compound & space group & system & theory & remark & result \\
\hline
TaNbN$_{2}$ & Imm2 & -3% biaxial strain in the (001) plane, other dimensions held & vdW-DF2 & - & energy relative to the unstrained cell 53.71 meV/atom; mean in-plane stress, positive in tension -26.53 GPa \\
Ge$_{3}$Si$_{6}$C & R3m & +2% biaxial strain in the (0001) plane, other dimensions held & PET-OMAD-S (machine-learned potential) & - & energy relative to the unstrained cell 9.233 meV/atom; mean in-plane stress, positive in tension 3.818 GPa \\
C$_{10}$H$_{10}$O$_{2}$S$_{2}$ & C2/c & +0.75% biaxial strain in the (010) plane & rVV10 & - & energy relative to the unstrained cell 0.120 meV/atom; mean in-plane stress, positive in tension 0.228 GPa \\
Ga$_{4}$AlInN$_{6}$ & Cmmm & -0.8% uniaxial strain along [001] & GFN1-xTB (tight binding) & - & energy relative to the unstrained cell 0.477 meV/atom; uniaxial stress, positive in tension -1.751 GPa \\
RhPd$_{8}$ & I4/mmm & +2.25% biaxial strain in the (001) plane, other dimensions held & r2SCAN meta-GGA & doubtful & energy relative to the unstrained cell 17.77 meV/atom \\
Nb$_{2}$V$_{2}$PdIn & Cmm2 & -2.4% uniaxial strain along [010], other dimensions held & SevenNet-l3i5 (machine-learned potential) & doubtful: it relaxed to a cell whose proportions differ from the given one's by over 8% & energy relative to the unstrained cell 6.962 meV/atom; uniaxial stress, positive in tension -5.729 GPa \\
Ru2BiO6 & P-31m & +2% biaxial strain in the (0001) plane & OFR2 & - & energy relative to the unstrained cell 6.776 meV/atom; mean in-plane stress, positive in tension 4.436 GPa \\
Pb$_{7}$SnSe$_{8}$ & Fm$\bar{3}$m & +0.5% biaxial strain in the (001) plane & DFT (PBEsol) & - & energy relative to the unstrained cell 0.602 meV/atom; mean in-plane stress, positive in tension 0.723 GPa \\
CuAgC$_{4}$N$_{6}$ & Amm2 & +2% biaxial strain in the (001) plane & PET-OMat-S (machine-learned potential) & doubtful: it relaxed to a cell whose proportions differ from the given one's by over 8% & energy relative to the unstrained cell 1.039 meV/atom; mean in-plane stress, positive in tension 0.447 GPa \\
RuAl$_{2}$ & I4/mmm & +1% uniaxial strain along [110] & WC & - & energy relative to the unstrained cell 1.307 meV/atom; uniaxial stress, positive in tension 2.996 GPa \\
Ba2CuAg3O4 & C2/m & +2.4% biaxial strain in the (001) plane & r2SCAN meta-GGA & - & energy relative to the unstrained cell 5.919 meV/atom; mean in-plane stress, positive in tension 2.345 GPa \\
Mo$_{2}$CoPtAl$_{8}$ & R3 & -1.5% biaxial strain in the (10-10) plane & PET-OMat-S (machine-learned potential) & - & energy relative to the unstrained cell 6.227 meV/atom; mean in-plane stress, positive in tension -4.442 GPa \\
tantalum phosphide & I4$_{1}$md & -1% uniaxial strain along [001] & SCAN+rVV10 & - & energy relative to the unstrained cell 1.327 meV/atom; uniaxial stress, positive in tension -2.689 GPa \\
Ru & Fm-3m & +1% biaxial strain in the (111) plane & MACE-MPA-0 (machine-learned potential) & - & energy relative to the unstrained cell 6.497 meV/atom; mean in-plane stress, positive in tension 7.234 GPa \\
B2 MnPd & Pm-3m & +1.2% biaxial strain in the (001) plane & r2SCAN meta-GGA & not the ground state; doubtful & energy relative to the unstrained cell -6.764 meV/atom \\
beta-indium monoselenide & - & +2% uniaxial strain along [0001], other dimensions held & rVV10 & - & energy relative to the unstrained cell 1.304 meV/atom; uniaxial stress, positive in tension 0.640 GPa \\
β-arsenic telluride & R$\bar{3}$m & +1.5% biaxial strain in the (0001) plane & PET-OMat-S+D3(BJ) (machine-learned potential) & - & energy relative to the unstrained cell 2.362 meV/atom; mean in-plane stress, positive in tension 0.863 GPa \\
Bi$_{2}$InO$_{4}$F & C2/m & -0.8% biaxial strain in the (001) plane & MACE-MPA-0 (machine-learned potential) & - & energy relative to the unstrained cell 1.003 meV/atom; mean in-plane stress, positive in tension -1.413 GPa \\
MgHg$_{3}$S$_{4}$ & R3m & +1.6% biaxial strain in the (0001) plane & AM05 & - & energy relative to the unstrained cell 3.822 meV/atom; mean in-plane stress, positive in tension 1.579 GPa \\
A15 V$_{3}$Co & - & +3% uniaxial strain along [110] & DFT (PBEsol) & - & energy relative to the unstrained cell 9.215 meV/atom; uniaxial stress, positive in tension 8.083 GPa \\
Ge$_{3}$Sn$_{3}$Si$_{2}$ & Cm & +0.5% biaxial strain in the (001) plane & DFT (PBEsol) & - & energy relative to the unstrained cell 0.350 meV/atom; mean in-plane stress, positive in tension 0.508 GPa \\
CaGe2O5 & P-1 & +3% biaxial strain in the (010) plane & r2SCAN meta-GGA & - & energy relative to the unstrained cell 17.04 meV/atom; mean in-plane stress, positive in tension 8.051 GPa \\
wolframite-type indium vanadate & P2/c & +2.4% biaxial strain in the (001) plane, other dimensions held & PET-OMAD-S (machine-learned potential) & - & energy relative to the unstrained cell 13.71 meV/atom; mean in-plane stress, positive in tension 7.795 GPa \\
Mn$_{2}$GeSe$_{4}$ & I$\bar{4}$2m & -0.8% uniaxial strain along [001] & MACE-MPA-0 (machine-learned potential) & - & energy relative to the unstrained cell 0.082 meV/atom; uniaxial stress, positive in tension -0.121 GPa \\
Ca$_{2}$V$_{3}$O$_{8}$ & C2/m & +1.5% biaxial strain in the (001) plane & SevenNet-l3i5 (machine-learned potential) & - & energy relative to the unstrained cell 2.573 meV/atom; mean in-plane stress, positive in tension 2.167 GPa \\
PtSn4-type IrSn$_{4}$ & - & +2% uniaxial strain along [001] & PET-OMat-S (machine-learned potential) & - & energy relative to the unstrained cell 2.562 meV/atom; uniaxial stress, positive in tension 1.676 GPa \\
Ag$_{2}$Al$_{2}$S$_{3}$Te & C2 & -0.8% uniaxial strain along [001] & MS-PBEl & - & energy relative to the unstrained cell 0.196 meV/atom; uniaxial stress, positive in tension -0.306 GPa \\
Li$_{2}$Au$_{2}$SeS & C2/m & +1% biaxial strain in the (010) plane, other dimensions held & PET-MAD-S 1.6 (machine-learned potential) & - & energy relative to the unstrained cell 0.979 meV/atom; mean in-plane stress, positive in tension 0.601 GPa \\
Ti$_{3}$MoRu$_{3}$Co & P4mm & +3% biaxial strain in the (100) plane & CHGNet 0.3.0 (machine-learned potential) & - & energy relative to the unstrained cell 8.518 meV/atom; mean in-plane stress, positive in tension 3.210 GPa \\
Pd$_{2}$CuIn & P4/mmm & +2% biaxial strain in the (110) plane, other dimensions held & PET-OMat-S (machine-learned potential) & - & energy relative to the unstrained cell 11.24 meV/atom; mean in-plane stress, positive in tension 5.440 GPa \\
tungsten bronze K$_{2}$LaNb$_{5}$O$_{15}$ & - & -3.6% biaxial strain in the (001) plane & CHGNet 0.3.0+D3(BJ) (machine-learned potential) & - & energy relative to the unstrained cell 35.34 meV/atom; mean in-plane stress, positive in tension -11.35 GPa \\
Cs$_{3}$AuGe$_{4}$ & Pmmn & -1.5% uniaxial strain along [010] & LAK & - & energy relative to the unstrained cell 0.557 meV/atom; uniaxial stress, positive in tension -0.294 GPa \\